Calculations on H2O adsorbed on a full inhibitor layer of methoxytrimethylsilane (bound by SiMe3(OMe) → SiC4H11O* + ½ H2; 2.7 per nm²) on bare W(110) (1.48 nm² cell, gas at 10 Pa) with transition-state theory on optB88-vdW//r2SCAN+rVV10 (remark: r2SCAN+rVV10 missed its lab check on layers' densities and losses; some of the layer's molecules broke further as it was packed) yield a log10(equilibrium coverage) of the molecularly adsorbed species at 250 °C, as a fraction of sites and with reactions neglected of -8.9.
Calculations on (cyclopentadienyl)tris(dimethylamido)hafnium adsorbed on a full inhibitor layer of CF3COOH (bound by CF3COOH + NH2* → C2O2F3* + NH3; 3.4 per nm²) on non-crystalline Si3N4 with 4.3 surface NH2 and 4.3 surface NH per square nanometer (1.16 nm² cell, gas at 10 Pa) with transition-state theory on optB88-vdW//r2SCAN+rVV10 (remark: not checked against measurements; one patch of a glass that a learned potential made; the slab has a lower form; with estimated vibrations) yield a log10(equilibrium coverage) of the molecularly adsorbed species at 250 °C, as a fraction of sites and with reactions neglected of -6.0.
With transition-state theory on r2SCAN+rVV10, we obtain for (cyclopentadienyl)tris(dimethylamido)hafnium adsorbed on a full inhibitor layer of 1,3-dimethylimidazol-2-ylidene (bound by IMe → C5H7N2* + ½ H2; 3.4 per nm²) on bare Cu(111) slab (1.48 nm² cell, gas at 10 Pa) (remark: not checked against measurements; with estimated vibrations) a log10(equilibrium coverage) of the molecularly adsorbed species at 250 °C, as a fraction of sites and with reactions neglected of -8.2.
With transition-state theory on optB88-vdW//r2SCAN+rVV10, we obtain for bis(2,4-dimethylpentadienyl)ruthenium adsorbed on a full inhibitor layer of bis(dimethylamino)dimethylsilane (bound by SiMe2(NMe2)2 + H* → SiC4H12N* + C2H7N; 2.1 per nm²), less one molecule per cell, on a-SiO2 with a surface OH coverage of 4.1 per nm² (1.45 nm² cell, gas at 10 Pa) (remark: not checked against measurements; one patch of a glass that a learned potential made; the reference layer relaxed to a lower form; the slab has a lower form; with estimated vibrations) a log10(equilibrium coverage) of the molecularly adsorbed species at 250 °C, as a fraction of sites and with reactions neglected of -5.5.
With transition-state theory on optB88-vdW//r2SCAN+rVV10, we obtain for dimethylbis(methylcyclopentadienyl)hafnium adsorbed on a full inhibitor layer of butanethiol (bound by BuSH + OH* → C4H9S* + H2O; 3.3 per nm²) on a-HfO2 with a surface OH coverage of 6.7 per nm² (1.19 nm² cell, gas at 10 Pa) (remark: not checked against measurements; one patch of a glass that a learned potential made; with estimated vibrations) a log10(equilibrium coverage) of the molecularly adsorbed species at 250 °C, as a fraction of sites and with reactions neglected of -4.9.
Calculations on HfCl4 adsorbed on AlN(0001) with 3/4 ML NH2 and 1/4 ML NH3 on the top-layer Al atoms (1.00 nm² cell, gas at 10 Pa) with transition-state theory on r2SCAN+rVV10 (remark: not checked against measurements; the polar slab has an unscreened field) yield a log10(equilibrium coverage) of the molecularly adsorbed species at 250 °C, as a fraction of sites and with reactions neglected of -0.2.
Calculations on MoCl5 adsorbed on a full inhibitor layer of ethanethiol (bound by EtSH + OH* → C2H5S* + H2O; 4.5 per nm²) on a-Al2O3 with a surface OH coverage of 7.2 per nm² (1.11 nm² cell, gas at 10 Pa) with transition-state theory on optB88-vdW//r2SCAN+rVV10 (remark: not checked against measurements; one patch of a glass that a learned potential made; the slab has a lower form; with estimated vibrations) yield a log10(equilibrium coverage) of the molecularly adsorbed species at 400 °C, as a fraction of sites and with reactions neglected of -6.6.
With transition-state theory on r2SCAN+rVV10, we obtain for 1,3-dimethylimidazol-2-ylidene adsorbed on clean TiN(100) surface (1.16 nm² cell, gas at 10 Pa) (remark: not checked against measurements) a log10(equilibrium coverage) of the molecularly adsorbed species at 250 °C, as a fraction of sites and with reactions neglected of -0.1.
With transition-state theory on r2SCAN+rVV10, we obtain for MoCl5 adsorbed on a full inhibitor layer of acetic acid (bound by AcOH + OH* → C2H3O2* + H2O; 3.9 per nm²) on a-Ta2O5 with a surface OH coverage of 4.7 per nm² (1.27 nm² cell, gas at 10 Pa) (remark: not checked against measurements; one patch of a glass that a learned potential made; the slab has a lower form; with estimated vibrations) a log10(equilibrium coverage) of the molecularly adsorbed species at 400 °C, as a fraction of sites and with reactions neglected of -3.0.
With transition-state theory on r2SCAN+rVV10, we obtain for Mo(CO)6 adsorbed on a full inhibitor layer of butylamine (bound by BuNH2 → C4H10N* + ½ H2; 5.9 per nm²) on bare Mo(110) slab (1.54 nm² cell, gas at 10 Pa) (remark: not checked against measurements; with estimated vibrations) a log10(equilibrium coverage) of the molecularly adsorbed species at 250 °C, as a fraction of sites and with reactions neglected of -9.5.
With transition-state theory on rev-vdW-DF2//r2SCAN+rVV10, we obtain for (2,4-dimethylpentadienyl)(ethylcyclopentadienyl)ruthenium adsorbed on Si(100)-(2×1):H with one H per dimer atom (1.18 nm² cell, gas at 10 Pa) (remark: not checked against measurements; crowded by its periodic images) a log10(equilibrium coverage) of the molecularly adsorbed species at 250 °C, as a fraction of sites and with reactions neglected of -8.6.
Calculations on dicarbonyl(methylcyclopentadienyl)(nitrosyl)molybdenum adsorbed on native copper oxide modeled as Cu2O(100) with 5.6 bridging OH nm⁻² (1.43 nm² cell, gas at 10 Pa) with transition-state theory on optB88-vdW//r2SCAN+rVV10 (remark: not checked against measurements) yield a log10(equilibrium coverage) of the molecularly adsorbed species at 250 °C, as a fraction of sites and with reactions neglected of -5.8.
Calculations on H2 adsorbed on hydroxylated monoclinic ZrO2(-111), with 4.5 bridging OH per nm², carrying the product of O-H* + MoO2Cl2 → O-MoO2Cl* + HCl (1.33 nm² cell, gas at 10 Pa) with transition-state theory on r2SCAN+rVV10 (remark: not checked against measurements; the precursor's own reaction is doubtful) yield a log10(equilibrium coverage) of the molecularly adsorbed species at 250 °C, as a fraction of sites and with reactions neglected of -7.9.
Calculations on Ge2H6 adsorbed on amorphous Si2N2O surface terminated with 1.7 NH2, 3.4 OH and 3.4 NH groups per nm² (1.18 nm² cell, gas at 10 Pa) with transition-state theory on optB88-vdW//r2SCAN+rVV10 (remark: not checked against measurements; one patch of a glass that a learned potential made; the slab has a lower form) yield a log10(equilibrium coverage) of the molecularly adsorbed species at 250 °C, as a fraction of sites and with reactions neglected of -7.2.
With transition-state theory on rev-vdW-DF2//r2SCAN+rVV10, we obtain for tricarbonyl(trimethylenemethane)ruthenium adsorbed on a full inhibitor layer of butanal (bound by butanal → C4H7O* + ½ H2; 3.8 per nm²), less one molecule per cell, on bare Ru(0001) slab (1.57 nm² cell, gas at 10 Pa) (remark: not checked against measurements; with estimated vibrations) a log10(equilibrium coverage) of the molecularly adsorbed species at 250 °C, as a fraction of sites and with reactions neglected of -11.1.
Calculations on bis(ethylcyclopentadienyl)ruthenium adsorbed on a full inhibitor layer of aniline (bound by aniline + OH* → C6H6N* + H2O; 3.6 per nm²) on native cobalt oxide, modelled as wurtzite CoO(0001) with 5.7 bridging OH/nm² (1.40 nm² cell, gas at 10 Pa) with transition-state theory on optB88-vdW//r2SCAN+rVV10 (remark: not checked against measurements; this method nearly closes the oxide's gap; with estimated vibrations) yield a log10(equilibrium coverage) of the molecularly adsorbed species at 250 °C, as a fraction of sites and with reactions neglected of -5.9.
With transition-state theory on rev-vdW-DF2//r2SCAN+rVV10, we obtain for MoO2Cl2 adsorbed on a full inhibitor layer of acetic acid (bound by AcOH + OH* → C2H3O2* + H2O; 3.4 per nm²) on amorphous WO3 with 4.1 OH per nm² (a model of tungsten's native oxide) (1.46 nm² cell, gas at 10 Pa) (remark: not checked against measurements; one patch of a glass that a learned potential made; with estimated vibrations) a log10(equilibrium coverage) of the molecularly adsorbed species at 400 °C, as a fraction of sites and with reactions neglected of -8.9.